* KRb3Sr4Bi4 in I4mm, +2.4% equibiaxial strain in (001): MN15 calculated lowest direct bandgap 2.009 eV